Calculated properties

compound & space group & system & theory & remark & result \\
\hline
InAlS$_3$ (indium aluminum sulfide) & P6$_3$/mmc & (10$\bar{1}$0)-oriented surface, 6.8 Å film & LDA & - & theoretical energy gap 0.95 eV \\
CuAlSnO$_4$ (copper aluminum tin oxide) & Imma & neutral interstitial copper (Cu$_\text{i}$), 28-atom cell & r2SCAN & - & total spin magnetic moment of the cell 1 μ_B; largest atomic spin magnetic moment 0.381 μ_B \\
Al$_5$PAs$_4$ & Imm2 & (100)-oriented surface, 4.0 Å film & HSE06@PBE & - & VBM depth below vacuum 6.17 eV \\
HfNb2VC4 & R3m & (11-20) surface, 4.7 Å film & PBEsol & - & WF 4.05 eV \\
hcp Li & P63/mmc & - & TPSS & - & DOS within ~0.4 eV of E$_F$ 0.464 states/eV per atom \\
KAgIn2Se2 & P-3m1 & - & PBE & - & DOS within ~0.2 eV of E$_F$ 0.241 states/eV per atom; VRH shear modulus G 14.94 GPa; Young's modulus E in the Hill approximation 39.09 GPa; elastic constant C$_{11}$ 49.70 GPa; elastic constant C$_{12}$ 23.13 GPa; elastic constant C$_{13}$ 26.53 GPa \\
CsCl-type ZnAu & - & neutral zinc monovacancy (V$_\text{Zn}$), 32-atom cell, Au-rich & r2SCAN & - & E$_f$ 0.09 eV \\
Bi$_8$O$_8$Te$_3$Se & C2/m & - & PBE & doubtful: so small a gap may close between the k-points & theoretical energy gap 0.02 eV \\
Bi4Se3SI4 & Pm & - & GLLB-SC & - & theoretical energy gap 2.86 eV \\
Pb$_5$Ge$_3$Se$_8$ & - & 2D form & HSE06@PBE & doubtful & E$_{vac}$ − E$_{CBM}$ 2.91 eV \\
Zr2CuSe4 & I41/amd & neutral Zr vacancy, 28-atom cell & GFN1-xTB (tight binding) & - & DOS within ~0.4 eV of E$_F$ 0.406 states/eV per atom \\
Hf-W compound HfW & Pm$\bar{3}$m & (110)-oriented surface, 7.0 Å film & r2SCAN & - & DOS within ~0.2 eV of E$_F$ 1.289 states/eV per atom \\